First-principles data

With r²SCAN, we obtain for SrTiIr (P4/nmm) a colour CIELAB (L*) of 71, a colour CIELAB (a*) of 7, a colour CIELAB (b*) of 0.00 and a colour CIELAB (C*) of 7.

With r²SCAN, we obtain for rhombohedral Nb2InC (R3m) a colour CIELAB (L*) of 74, a colour CIELAB (a*) of 2, a colour CIELAB (b*) of -1 and a colour CIELAB (C*) of 3.

Calculations on cubic AgPt2Se4 (Fd-3m) with r²SCAN yield a colour CIELAB (L*) of 70, a colour CIELAB (a*) of 1, a colour CIELAB (b*) of -5 and a colour CIELAB (C*) of 5.

Calculations on tetragonal CdGeBi2 (I-42d) with r²SCAN+rVV10 yield a colour CIELAB (L*) of 72, a colour CIELAB (a*) of -6, a colour CIELAB (b*) of 1 and a colour CIELAB (C*) of 6.

Calculations on orthorhombic Mg2Pd3Si (Cmmm) with r²SCAN yield a colour CIELAB (L*) of 79, a colour CIELAB (a*) of 7, a colour CIELAB (b*) of 22 and a colour CIELAB (C*) of 23.

With r²SCAN, we obtain for orthorhombic Au4Zn3In (Pmma) a colour CIELAB (L*) of 90, a colour CIELAB (a*) of 0.00, a colour CIELAB (b*) of -2 and a colour CIELAB (C*) of 2.

Calculations on tetragonal SrScSn (P4/nmm) with r²SCAN yield a colour CIELAB (L*) of 72, a colour CIELAB (a*) of -1, a colour CIELAB (b*) of 3 and a colour CIELAB (C*) of 3.

With r²SCAN, we obtain for orthorhombic Y6InS4 (Cmcm) a colour CIELAB (L*) of 76, a colour CIELAB (a*) of 0.00, a colour CIELAB (b*) of 16 and a colour CIELAB (C*) of 16.

With r²SCAN, we obtain for orthorhombic Y2ScRhGa3Si2 (Amm2) a colour CIELAB (L*) of 75, a colour CIELAB (a*) of 4, a colour CIELAB (b*) of -4 and a colour CIELAB (C*) of 6.

With r²SCAN, we obtain for Pd4TlSb2As (Imm2) a colour CIELAB (L*) of 83, a colour CIELAB (a*) of 0.00, a colour CIELAB (b*) of 9 and a colour CIELAB (C*) of 9.

Calculations on orthorhombic Nb3Mo2Ir (Cmmm) with r²SCAN yield a colour CIELAB (L*) of 85, a colour CIELAB (a*) of 0.00, a colour CIELAB (b*) of 7 and a colour CIELAB (C*) of 7.

With r²SCAN, we obtain for tetragonal V8Ru (I4/mmm) a colour CIELAB (L*) of 81, a colour CIELAB (a*) of 0.00, a colour CIELAB (b*) of 4 and a colour CIELAB (C*) of 4.

Calculations on orthorhombic YMg14Ni (Amm2) with r²SCAN yield a colour CIELAB (L*) of 92, a colour CIELAB (a*) of 1, a colour CIELAB (b*) of 0.00 and a colour CIELAB (C*) of 1.

Calculations on orthorhombic NiRhPt (Cmcm) with r²SCAN yield a colour CIELAB (L*) of 88, a colour CIELAB (a*) of 0.00, a colour CIELAB (b*) of 2 and a colour CIELAB (C*) of 2.

With r²SCAN, we obtain for tetragonal TaRuPt2 (I4/mmm) a colour CIELAB (L*) of 80, a colour CIELAB (a*) of 1, a colour CIELAB (b*) of 0.00 and a colour CIELAB (C*) of 1.

Calculations on rock-salt HgSe (Fm-3m) with r²SCAN yield a colour CIELAB (L*) of 73, a colour CIELAB (a*) of -2, a colour CIELAB (b*) of -8 and a colour CIELAB (C*) of 8.